Simulation summary

CsIBr2 (space group R-3m)
functional: HSE06 hybrid DFT
bulk modulus B0: 8 GPa